crystal, space group, case, method, remark, result
IrPtNi3Al5, P4mm, "(110) facet, 6.2 Å thin film", hybrid DFT (HSE06), doubtful: it includes the strain energy of another functional's geometry, surface energy 1.72 J/m2
Fe5Si, P4/mmm, "substitutional Ge impurity at the Si site (GeSi), 1 out of 4", DFT-PBEsol, -, lattice constant a 2.805 Å; lattice constant c 8.234 Å; mean distance from the doped site to its 8 nearest neighbours 2.418 Å; change in volume per atom 1.080 %
Rb2Cu2HfTe4, C222, -, DFT-PBEsol, -, volume 30.5 Å³/atom
CaMn2Bi2, P-3m1, "substitutional Ga impurity at the Mn site (GaMn), 1 out of 12", DFT-PBEsol, "doubtful: the moment doesn't fit the electron count, so bands are partly filled on this k-mesh", calculated gap between filled and empty levels 0.000 eV
Ga5Al7, C2/m, "(100) facet, 19.7 Å thin film", DFT (r2SCAN), -, mean distance to the nearest neighbour 2.806 Å; distance between the film's outermost nuclei 17.98 Å; shortest distance between two atoms 2.774 Å
Ag2HgGeSe2Te2, Fmm2, "(110) facet, 9.2 Å thin film", GAM, -, ionization energy 5.08 eV
NaO3, Imm2, "(010) facet, 16.2 Å thin film", hybrid DFT (HSE06), -, density of states within about 0.2 eV of the Fermi level 0.216 states/eV per atom
ordered TiSnS0.5Se3.5, P1, "neutral Sn vacancy defect (VSn) (next to 6 Se), 36-atom host supercell, chemical potentials taken from the elemental phases", DFT (LDA), doubtful: it includes the strain energy of another functional's geometry, defect formation energy 2.10 eV